Calculated properties

DFT-HSE06 gives SnGeSi4 in P3m1 a computed direct band gap of 0.910 eV. PET-MAD-S 1.6 (machine-learned potential) gives the barium copper oxide Ba2CuO3 in Immm (uniaxial strain ∥ [001]: -0.5%) an atomic volume of 17 A^3/atom. BLYP gives RuIr7 in Fm-3m a computed band gap of 0.0 eV. HSEsol predicts that the iridium nitride IrN2 in Pnnm has a N(E) within ~0.2 eV of E_F of 0.276 states/eV per atom.